Calculated properties

At the MACE-MPA-0 (machine-learned potential) level, neutral interstitial Zn (Zn$_{\mathrm{i}}$) in hexagonal ordered Mg$_{0.75}$Zn$_{0.25}$O [P$\bar{6}$m2, No. 187] (32-atom cell, from the pure elements) shows a formation energy of 4.92 eV. According to PBE+D3(BJ), a two-dimensional crystal of monoclinic AgInI$_4$ [P2/m, No. 10] (2 layers) has a computed smallest valence-to-conduction band gap at the same k-point of 0.736 eV.